DFT results

r2SCAN+rVV10 gives the reaction SiH3CH3(g) → SiH3* + CH3* (dissociative adsorption) at two top atoms that face each other across a trough (bare Si and bare Si) on otherwise H-passivated Si(110) surface (surface supercell of 1.25 nm²) a length of the new Si-Si bond in the product of 2.35 Å and a length of the new C-Si bond in the product of 1.89 Å.